DFT results

[HSE06+D3(BJ)] TaMo3Se7Cl (Cm, no. 8), well-separated dopants (remark: doubtful: it includes the strain energy of another functional's geometry): pairwise interaction energy ΔE_int (positive = repulsive) = -1.155 eV
[HSE06] Ge23Se (P1, no. 1), close dopant pair (remark: doubtful: it includes the strain energy of another functional's geometry): pairwise interaction energy ΔE_int (positive = repulsive) = -1.183 eV
[PET-MAD-S 1.6+D3(BJ) (machine-learned potential)] Li10Ga2SeS7 (Pm), far pair: pairwise interaction energy ΔE_int (positive = repulsive) = -0.011 eV
[mBEEF] Mg7BeC16 (magnesium beryllium carbide) (Immm, no. 71), pair arrangement: intermediate (remark: doubtful: it includes the strain energy of another functional's geometry): pairwise interaction energy ΔE_int (positive = repulsive) = -0.281 eV
[HSE06] Cr16Si2Al9 (C2/m, no. 12), close dopant pair (remark: doubtful: it includes the strain energy of another functional's geometry): pairwise interaction energy ΔE_int (positive = repulsive) = 0.133 eV
[PET-OMat-S+D3(BJ) (machine-learned potential)] Be13AsTe12 (P1), close pair: pairwise interaction energy ΔE_int (positive = repulsive) = 0.415 eV
[PBEsol] Sr3Hf3HO8 (P1, no. 1), close dopant pair (remark: doubtful: the cells may differ in a second way, such as a distortion that only some of them made, so their differences needn't come from the stated change): pairwise interaction energy ΔE_int (positive = repulsive) = -0.865 eV
[BEEF-vdW] Fe-Co-Pd compound Fe2Co19Pd9 (P31m, no. 157), close dopant pair (remark: doubtful: it includes the strain energy of another functional's geometry): pairwise interaction energy ΔE_int (positive = repulsive) = 0.081 eV
[r2SCAN] CdIn7P4As3Sb (P1, no. 1), well-separated dopants (remark: doubtful: the cells may differ in a second way, such as a distortion that only some of them made, so their differences needn't come from the stated change): pairwise interaction energy ΔE_int (positive = repulsive) = 0.349 eV
[MACE-MPA-0 (machine-learned potential)] Pt-Cu-Au-Zn compound Pt3Cu16Au2Zn3 (C2, no. 5), well-separated dopants: pairwise interaction energy ΔE_int (positive = repulsive) = -0.033 eV
[r2SCAN+D3(BJ)] Bi6S11I (C2/m, no. 12), close dopant pair: pairwise interaction energy ΔE_int (positive = repulsive) = -1.599 eV
[r2SCAN] Nb7B6S (P-1, no. 2), close dopant pair (remark: doubtful): pairwise interaction energy ΔE_int (positive = repulsive) = 0.048 eV
[SG4] Cd7BiSe8 (cadmium bismuth selenide) (P-4m2, no. 115), well-separated dopants (remark: doubtful: it includes the strain energy of another functional's geometry): pairwise interaction energy ΔE_int (positive = repulsive) = 0.162 eV
[r2SCAN] La-Ti-Ni compound LaTi7Ni4 (I-4m2, no. 119), pair arrangement: intermediate (remark: doubtful): pairwise interaction energy ΔE_int (positive = repulsive) = -0.284 eV
[PBEsol] Na7PbLi8S8 (sodium lead lithium sulfide) (Cm, no. 8), pair arrangement: intermediate: pairwise interaction energy ΔE_int (positive = repulsive) = -0.751 eV
[BEEF-vdW] Sr4Pt2Cu6PbAs7 (Cm, no. 8), well-separated dopants (remark: doubtful: it includes the strain energy of another functional's geometry): pairwise interaction energy ΔE_int (positive = repulsive) = -0.069 eV